{"compound": "monoclinic RhAl8Ca3O16", "space_group": "Cm, No. 8", "method": "DFT (r2SCAN)", "formation energy [eV/atom]": -3.1}
{"compound": "monoclinic Y6Sb5Te", "space_group": "C2/m, No. 12", "method": "r²SCAN+rVV10", "volume [Å³/atom]": 29}
{"compound": "orthorhombic Mo3Ti", "space_group": "Immm, No. 71", "method": "RPBE", "adsorption energy of H by RPBE [eV]": -0.74}
{"compound": "B2 AlY", "method": "DFT (PBEsol)", "volume [Å³/atom]": 23}
{"compound": "triclinic TiHf3O8", "space_group": "P-1, No. 2", "method": "DFT (r2SCAN)", "electronic permittivity by r2SCAN": 5.04}
{"compound": "Ca6TaO8", "space_group": "Fm-3m", "method": "DFT (r2SCAN)", "remark": "the magnetic order is undecided", "magnetic moment [μB/atom]": 0.0}
{"compound": "BaSrHfSnO6", "space_group": "F-43m", "method": "DFT (r2SCAN)", "electronic permittivity by r2SCAN": 4.05}
{"compound": "orthorhombic SnNiAc", "space_group": "Pnma, No. 62", "method": "DFT (r2SCAN)", "mean energy of a set of vacancies [eV]": 1.14}
{"compound": "orthorhombic LaTl2Cl5", "space_group": "Pnma, No. 62", "method": "r²SCAN+U ΔSCF, scaled to measurement", "energy of Ce³⁺'s lowest 4f-5d absorption [eV]": 3.75, "energy of Ce³⁺'s 5d-4f emission [eV]": 3.60}
{"compound": "TaNi5Cu2", "space_group": "I4/mmm", "method": "r²SCAN, harmonic", "lowest optical phonon at Γ (negative if imaginary) by r2SCAN [cm⁻¹]": 131, "highest phonon at Γ without the LO shift by r2SCAN [cm⁻¹]": 271, "lowest phonon among the waves that double the cell (negative if imaginary) by r2SCAN [cm⁻¹]": 69, "most imaginary phonon (negative, or 0 if there is none) by r2SCAN [cm⁻¹]": 0, "top of the phonon spectrum by r2SCAN [cm⁻¹]": 276, "mean phonon frequency by r2SCAN [cm⁻¹]": 188}
{"compound": "orthorhombic GaDyO3", "space_group": "Pnma, No. 62", "method": "r²SCAN+rVV10", "formation energy [eV/atom]": -3.1}
{"compound": "cubic GaGd3O", "space_group": "Pm-3m, No. 221", "method": "DFT (r2SCAN)", "density [g/cm³]": 8.61, "energy above competing phases [meV/atom]": 55, "cohesive energy [eV/atom]": 5.03, "states at Fermi level [per eV per atom]": 0.41}
{"compound": "monoclinic Mg4Cu8Ge4SbTe15", "space_group": "Cm, No. 8", "system": "(100) face", "method": "DFT (r2SCAN)", "surface energy [J/m2]": 0.3}
{"compound": "half-Heusler SnPtMn", "space_group": "F-43m, No. 216", "system": "(110) face", "method": "DFT (r2SCAN)", "surface energy [J/m2]": 1.2}
{"compound": "Ga4SiS4", "space_group": "Pa-3", "method": "r²SCAN, without spin-orbit coupling, over all directions", "electron effective mass [m_e]": 0.85}
{"compound": "monoclinic CuLaTeSe", "space_group": "P2_1/c, No. 14", "system": "(110) face", "method": "r²SCAN+rVV10", "surface energy [J/m2]": 0.7}
{"compound": "orthorhombic Rh5LaSi2", "space_group": "Immm, No. 71", "method": "DFT (r2SCAN)", "formation energy [eV/atom]": -0.8}
{"compound": "trigonal Cr5Ba5O14", "space_group": "P-3m1, No. 164", "method": "hybrid DFT (HSE06)", "volume [Å³/atom]": 14}
{"compound": "orthorhombic CdHgAsI", "space_group": "Pmma, No. 51", "method": "r²SCAN+rVV10", "magnetic moment [μB/atom]": 0.0}
{"compound": "orthorhombic GaNaO2", "space_group": "Pbca, No. 61", "method": "DFT (r2SCAN)", "magnetic moment [μB/atom]": 0.0}
{"compound": "orthorhombic Ag2CuSr3", "space_group": "Cmcm, No. 63", "method": "r²SCAN+rVV10", "shear modulus [GPa]": 16, "Young's modulus [GPa]": 41}
{"compound": "cubic InWTi2", "space_group": "Fm-3m, No. 225", "system": "(001) face, slab: large", "method": "DFT (r2SCAN)", "adsorption energy of F by r2SCAN [eV]": -2.837}
{"compound": "orthorhombic Ta3Y2Si4", "space_group": "Pnma, No. 62", "system": "(010) face, slab: large", "method": "RPBE", "adsorption energy of O by RPBE [eV]": -1.586}
{"compound": "Sr3Si2As4", "space_group": "C2/c", "method": "the study of doping limits (r²SCAN+rVV10, against HSE06's band edges)", "n-type doping limit below the conduction-band bottom [eV]": -0.62, "p-type doping limit above the valence-band top [eV]": -0.31}